DFT results

formula & case & method & remark & mean energy of the Zr d level in the conduction band (above the valence band edge) [eV] & bottom of the Zr d level in the conduction band (above the valence band edge) [eV] & top of the Zr d level in the conduction band (above the valence band edge) [eV] & filling of the Zr d level in the conduction band [%] & share on Zr of the Zr d level in the conduction band [%] \\
\hline
MgZnO2 (Pmc21) with Zr on 6.25% of the Zn sites (1.3×10²¹ cm⁻³) & ordered alloy, periodic array of neutral dopants, at the undoped r2SCAN lattice, no spin-orbit coupling & TASK on r2SCAN geometries & not checked against measurements & 6.29 & 5.66 & 6.98 & 0.0 & 59 \\